DFT-HSE06 predicts that neutral S on the Ge site (6-fold site) in monoclinic ordered GeSb₂S₀.₅Te₃.₅ [Cm] (supercell of 42 atoms) has a theoretical widest gap in the density of states around E_F of 0.235 eV and a theoretical gap between the highest occupied and lowest unoccupied levels of 0.235 eV. r2SCAN+rVV10 gives Zn substituting for Si in CdI2-type SiS2 [P-3m1] (1 in 9) a theoretical widest gap in the density of states around E_F of 1.354 eV and a theoretical gap between the highest occupied and lowest unoccupied levels of 0.000 eV. DFT-HSE06 gives a B dopant on a C site (site 1 of 3) in hexagonal silver carbonate [P-6] (substituted fraction x = 1/6) (remark: doubtful) a theoretical widest gap in the density of states around E_F of 1.299 eV and a net μ_spin per cell of 1 μB. Experimentally, undoped Ag2CO3 (monoclinic, P21/m) has a band gap of 2.5 eV. DD-r2SCANH gives hexagonal mercuric oxide a theoretical widest gap in the density of states around E_F of 3.144 eV and a theoretical gap between the highest occupied and lowest unoccupied levels of 3.144 eV. In the lab, HgO (Pnma) shows a band gap of 2.21 eV (300 K).